At the WC level, a nanosheet of B2PN (strained -3% along both in-plane axes) (remark: without LO-TO splitting) shows a highest zone-center phonon frequency of 1388 cm⁻¹. According to DFT-PBEsol, Al3Ga3In2N8 [Pm, monoclinic] (-1% (001) biaxial strain) has a computed band gap of 1.01 eV. According to DFT-PBEsol, GeSiN2O [Cc] (+2% uniaxial strain along [010]) has a lowest optical phonon at the zone centre (negative if imaginary) of 161.4 cm⁻¹, a mean electronic relative permittivity of 3.703 and a long-wavelength refractive index (mean over directions) of 1.924. At the DFT-PBEsol level, Th2Ge [I4/mcm, tetragonal] shows a formation energy of -0.60 eV per atom. According to GLLB-SC, GeSn2N4 [P2_1/m, monoclinic] has a computed smallest direct gap of 1.462 eV. According to DFT-PBEsol, MnCo3 [Pm-3m] has a bulk modulus of 188 GPa. At the DFT (LDA) level, ordered Hg0.5Zn0.5Se [P3m1, trigonal] shows a lowest optical phonon at the zone centre (negative if imaginary) of 30.27 cm⁻¹. According to DFT-PBEsol, Y4PO4I [C2/m, monoclinic] has a formation energy of -2.91 eV per atom.